gaseous Hf(N(CH3)2)2(NH2)Cp
functional: ωB97X-D3(BJ)
permanent dipole moment: 0.23 D

amorphous phase of In-Ga-Zn-O with 5:1:3 cation stoichiometry, In atom (bonded to 5 O at 2.06 to 2.49 Å), defect-free, melt-quenched sample 6
functional: LAK on r2SCAN geometries
remark: such values missed their lab check, which had only other elements; a learned potential made the glass
¹¹⁵In NQCC (C_Q): -147 MHz

short-circuited SrMoO3(001)/wurtzite GaN(0001)/SrMoO3(001) capacitor with MoO2-terminated electrodes, ferroelectric thickness 8 cation layers, mismatch strain applied to the cubic perovskite SrMoO3, abrupt junctions, one domain
functional: spin-polarized r2SCAN+rVV10 on geometries relaxed without spin
remark: the same calculation in r2SCAN+rVV10 missed its lab check; a band edge is near the Fermi level in r2SCAN+rVV10, so carriers may spill into the film; includes any change in the interface's bonding
electron barrier change ΔΦn upon polarization switching (away from the electrode minus toward it): 1.22 eV

substitutionally doped 2H-WS2 (P63/mmc, Se on S, site fraction 6.25%, N_Se = 2.3×10²¹ cm⁻³), bulk layered material, ordered neutral dopants, lattice constants fixed at pristine r2SCAN+rVV10 values, SOC neglected
functional: r2SCAN on r2SCAN+rVV10 geometries
remark: not checked against measurements
conduction-band velocity normalised to the undoped value, after correction for supercell folding, at the energy to which one electron per dopant would fill the band: 1.04
spectral weight of the unfolded conduction band at the level corresponding to one electron per dopant: 99 %
projection of the conduction band onto Se atoms at the Fermi energy for one electron per dopant atom: 2.8 %
conduction-band character from the original atom on the dopant site before substitution, at the one-electron-per-dopant Fermi level: 2.6 %

Ni2Al3 (#164), gallium diffusing by the vacancy mechanism, Al-site species + V_Al pair, chemical-potential range cut off by elemental precipitation or spontaneous vacancies, stability against other compounds not imposed
functional: RPBE on r2SCAN geometries
remark: the same calculation in r2SCAN missed its lab check; an upper bound; diffusion in real samples may be far faster
Q with thermal equilibrium vacancies (Ni-rich limit): 2.42 eV
Q with thermal equilibrium vacancies (Al-rich limit): 3.41 eV

O adlayer on the Al-terminated NiAl(100) surface, periodic surface cell of 1.0 square nanometres
functional: rev-vdW-DF2
remark: not checked against measurements
ΔEf per adsorbate at 1.0 nm^-2 vs. O2(g), mean: -4.24 eV

MgZnO2 (#26), silver substituting for zinc, chemically ordered alloy
functional: DD-RSH-CAM
remark: less sure for a partly filled d or f shell; the host's gap may be too wide; this method missed its lab check
(+1/0) CTL above the VBM: 1.79 eV
(+1/0) CTL below the CBM: 3.94 eV
(0/-1) CTL above the VBM: 2.88 eV
(0/-1) CTL below the CBM: 2.85 eV

W (#229), ordered alloy with Cr substituting for 1 of 16 W atoms, W15Cr cell in Pm-3m, no net charge
functional: GGA-PBEsol
average cell edge a reduced to the host unit cell: 3.137 Å

MgO (#225), scandium-scandium pair (Sc_Mg–Sc_Mg), charge 0, spin 1, about D2h symmetry, nucleus: Mg with 6 O at 2.08 to 2.15 Å, 2.95 Å from the atom with the most spin, mean of 4 alike
functional: DD-PBE0 on HSE06 geometries
remark: the isotropic part lacks core polarization
A_iso(²⁵Mg): -0.06 MHz
axial component b of the ²⁵Mg hyperfine tensor (A∥ = A_iso + 2b): -0.24 MHz

second transition state in the aqueous cleavage of the Si-O bond of Si(OH)3-OB(OH)2 (a cluster model of borosilicate glass) by two HF, 3 further explicit waters, etchant at 1 mol/L, its parts already together, associative path; at this point: H transfer
functional: ωB97M-V/SMD//B3LYP-D4
Si-O Wiberg bond order (bond to the leaving group): 0.42
intrinsic atomic orbital (IAO) charge on the Si center: 1.93 e
intrinsic atomic orbital (IAO) charge of the departing oxygen: -0.78 e

dissociation of adsorbed BH3 into adsorbed BH2 and H on N(CH3)2-precovered Mo(321) (3.6 N(CH3)2 per nm²), periodic surface cell of 1.11 square nanometres
functional: harmonic transition-state theory on optB88-vdW//rev-vdW-DF2
remark: the same calculation in rev-vdW-DF2 missed its lab check on clean surfaces' barriers; the layer rearranges into a higher form than its reference, and a lower one may exist
log10 kb (s⁻¹ per site, unit coverages) at 300 °C: 7.9

dimerized Si0.5Ge0.5(100)-(2×1) with all dimer atoms singly capped by hydrogen, etch step (*Ge)(*Si)(*SiH)GeH + HF(g) → (*Ge)(*Si)GeHF + *SiH2 (HF breaking the Ge-Si dimer bond), initial Ge coordination: H 1.54, Si 2.40, Si 2.46, Ge 2.44 Å, 2.46 Å bond broken, cell area 1.22 nm²
functional: r2SCAN+rVV10
remark: one random arrangement of the alloy
product Ge-F bond length (new bond): 1.77 Å
product Si-H bond length (new bond): 1.48 Å

amorphous indium-zinc oxide (1:2 In:Zn), Zn atom (neighbours O at 1.85, 1.90 and 1.91 Å; nearest metal Zn at 3.03 Å), defect-free, melt-quenched sample 7
functional: r2SCAN ΔSCF
remark: not checked against measurements; a learned potential made the glass
Zn 2p binding energy relative to the average for zinc in the defect-free film: 0.40 eV

Nb atom inserted into amorphous Ir45Ta55, relaxed from the largest voids, site-averaged
functional: RPBE on r2SCAN geometries
remark: not checked against measurements; a learned potential made the glass
solution energy relative to bulk Nb: 0.40 eV
solution energy at the saddle point of the lowest-barrier hop, relative to bulk Nb: 2.22 eV

amorphous phase of In-Ga-Zn-O with 3:2:1 cation stoichiometry, H atom (neighbours Ga at 1.57 Å (which has 4 O), In at 2.27 Å (4 O); nearest O at 2.40 and 2.51 Å) at an O vacancy holding one H (charge -1; as H on metal; the missing O was bonded to 1 In, 2 Ga and 1 Zn; nearest metals Ga at 1.8 Å, Ga at 2.2 Å, In at 2.5 Å, Ga at 3.0 Å and Zn at 3.2 Å)
functional: r²SCAN
remark: such values missed their lab check, which had only other elements; a learned potential made the glass; it may ionize in a larger cell; metals trap two of the electrons, and in HSE06 such forms are almost never as stable as charge +1; includes a lasting rearrangement of the glass
C_Q (e²qQ/h) of ²H: 0.069 MHz
EFG asymmetry parameter η: 0.03

MeOH adsorbed on GaN(0001), with three Cl for every four top Ga atoms, coverage 0.95 × 10¹⁴ cm⁻², molecular state
functional: r2SCAN+rVV10
remark: the slab has an unscreened polarization field; at best metastable, as a reacted form is lower in r2SCAN+rVV10
shortest O_ads–Ga_surf bond distance: 1.96 Å
shortest H-bond distance r(H···Cl), adsorbate O-H donor: 1.85 Å
largest change in C-O bond length on adsorption: 0.041 Å
largest change in O-H bond length on adsorption: 0.040 Å
largest change in C-H bond length on adsorption: -0.008 Å

gas-phase protolysis Pt(CH3)2(cod) + CH3SH → Pt(CH3S)(CH3)(cod) + CH4, cod: 1,5-cyclooctadiene
functional: ωB97X-D3(BJ)
Pt–C bond distance (reacting bond, first reactant): 2.06 Å
Mayer bond order of the reacting Pt-C bond in the first reactant: 0.93
Pt Hirshfeld charge (first reactant): 0.36 e
H–S interatomic distance for the bond undergoing reaction in the second reactant: 1.34 Å
Mayer bond order of the second reactant's reacting hydrogen–sulfur bond: 0.98

protonolysis reaction Ta(NH2)3F2(g) + NH3(g) → Ta(NH2)4F(g) + HF(g)
functional: ωB97M-V//ωB97X-D3(BJ)
remark: this method missed its lab check on transition metals' reaction enthalpies
enthalpy change from reactants to products at 298 K: 111.3 kJ/mol
reaction free energy ΔG at 100 °C and 1 bar: 112.3 kJ/mol
reaction free energy ΔG at 200 °C and 1 bar: 112.7 kJ/mol
reaction free energy ΔG at 300 °C and 1 bar: 113.1 kJ/mol
reaction free energy ΔG at 400 °C and 1 bar: 113.3 kJ/mol

protonolysis reaction MoO2Cl2(g) + HBr(g) → MoO2BrCl(g) + HCl(g)
functional: ωB97X-D3(BJ)
Mo–Cl bond distance (reacting bond, first reactant): 2.24 Å
Mayer bond order of the reacting Mo-Cl bond in the first reactant: 1.00
Mo Hirshfeld charge (first reactant): 0.89 e
H–Br interatomic distance for the bond undergoing reaction in the second reactant: 1.42 Å
Mayer bond order of the second reactant's reacting hydrogen–bromine bond: 0.99

WF6 + In(CH3)3 → W(CH3)F5 + In(CH3)2F (gas-phase ligand exchange)
functional: ωB97X-D3(BJ)
molar reaction entropy ΔrS at T = 298 K and p = 1 bar: 20.4 J/(mol K)
ZPE contribution to the enthalpy of reaction: 2.4 kJ/mol

diamond cubic Si (#227), interstitial copper atom, charge 0, spin 1/2, about Td symmetry, nucleus: Si with 4 Si at 2.36 to 2.39 Å and 1 Cu at 2.42 Å, 2.42 Å from the atom with the most spin, mean of 4 alike
functional: DD-PBE0 on HSE06 geometries
remark: probably depends on the cell's size; the isotropic part lacks core polarization
isotropic HFCC of ²⁹Si: -29.1 MHz
axial component b of the ²⁹Si hyperfine tensor (A∥ = a + 2b): 0.26 MHz

Si2N2O (#36), fluorine-fluorine pair (F_O–F_O), lowest formation energy configuration for each q
functional: r²SCAN
remark: the pair may not be bound; its two charges lie on unlike sites or axes; not checked against measurements
(+2/0) CTL above the VBM: 2.60 eV
d(ET − EV)/dp, +2/0 level: -6 meV/GPa
d(EC − ET)/dp, +2/0 level: 72 meV/GPa

baddeleyite-type HfO2, lutetium-niobium pair (Lu_Hf–Nb_Hf), lowest formation energy configuration for each q
functional: DD-r2SCAN
remark: not checked against measurements
(+1/0) CTL above the VBM: 0.77 eV
d(ET − EV)/dp, +1/0 level: 1 meV/GPa
d(EC − ET)/dp, +1/0 level: 7 meV/GPa

As2Se3 with an amorphous structure, one NH3 molecule
functional: rev-vdW-DF2 on r2SCAN+rVV10 geometries
remark: not checked against measurements; a learned potential made the glass; in some cells one of the path's saddles is unconfirmed, so the barrier may be too low, or a lower path may be missing
median activation energy of permeability for 5 model cells (peak of the lowest-barrier path across the glass, gas-phase reference): 0.27 eV

amorphous In-Ga-Zn oxide (In:Ga:Zn = 1:1:2), O atom (bonded to 1 Ga and 2 Zn at 1.84 to 1.97 Å), defect-free, quenched sample 7
functional: r2SCAN with semicore states
remark: such values missed their lab check; a learned potential made the glass
oxygen-17 quadrupolar coupling C_Q: 5.02 MHz

the reaction Ni(CH2CHCH2)(Cp)* → Ni(cyclo[CCHCHCHCH])(CH2CHCH2)* + H* on Ni/Si-terminated NiSi(111) precovered with 2.6 Si per nm², 1.16 nm² cell
functional: RPBE//rev-vdW-DF2
remark: it binds differently on the clean surface
difference in gas-referenced transition-state energy between the covered and clean surfaces (covered − clean): 0.34 eV

non-crystalline InGaZnO4 formed by cooling at 3 kelvin per picosecond, O atom (bonded to 1 In, 1 Ga and 2 Zn; 2.79 Å from the defect) at an O vacancy holding one H (charge -1; as H on metal; the missing O was bonded to 2 Ga and 2 Zn; nearest metals Ga at 1.6 Å, Zn at 1.7 Å, Zn at 2.0 Å, Ga at 2.5 Å and Zn at 3.4 Å)
functional: r²SCAN
remark: such values missed their lab check; a learned potential made the glass; it may ionize in a larger cell; metals trap two of the electrons, and in HSE06 such forms are almost never as stable as charge +1; the sign means little, as η is near 1
oxygen-17 quadrupolar coupling C_Q: 2.52 MHz
EFG asymmetry parameter η: 0.93

gaseous WCl, name: tungsten monochloride
functional: binary-encounter-Bethe (BEB) theory on G0W0 levels//ωB97X-D3(BJ)
remark: not checked against measurements
maximum total EI cross section: 10.7 Å²
incident electron energy at maximum ionization cross section: 60 eV

interfacial Zn in the Mo(110)/Ta-TaN(0001) coincidence interface (Ta-terminated TaN, WC structure type), 1.05 nm² of interface per solute atom, surface cell ratio 15:14, relative rotation 0.4°, residual TaN strain 1.4% / -0.7%
functional: RPBE
remark: the same calculation in r2SCAN missed its lab check; an idealized interface, with no sites tried inside the TaN
Rice-Wang ΔW_sep per solute, solute retained on the cleaved Mo surface (< 0 embrittling): -0.79 eV

α-Al2O3 (#167), lanthanum substituting for aluminum, spin-polarized, total moment 1 μB at charge state +1 and 0 μB at charge state 0
functional: DD-r2SCAN
remark: the carrier changes its orbital on the way; such barriers missed their lab check, and real ones can be far lower
Marcus hole-capture barrier, q = 0: 0.00 eV

Pd in place of one Rh atom in the top plane of the Rh(100) surface
functional: RPBE on rescaled rev-vdW-DF2 geometries
remark: the same calculation in rev-vdW-DF2 missed its lab check on pure metals
substitution energy E_sub (Pd on the Rh site, elemental solid reference states): -0.29 eV
E_seg (vs. equivalent site 3.7 Å deep, negative when this site is preferred): -0.57 eV

Al(C2H5)3* → Al(C2H5)2* + C2H5* on the Al/Cu-terminated η2-CuAl(001) surface, indexed with b < c < a
functional: RPBE//rev-vdW-DF2
remark: this method puts whole depositions too far uphill
ΔEr (each adsorbed species calculated separately): -0.47 eV